DFT results

formula, symmetry, method, formation enthalpy [eV per atom]
C13H9ClCu2N4, P-1, r2SCAN+rVV10, 0.01
Sc2Zn3Al3, Pmmm, r2SCAN, -0.40
RbLiTeCl6, P312, r2SCAN+rVV10, -1.43
NaCo2F6, C2/m, r2SCAN+U, -2.40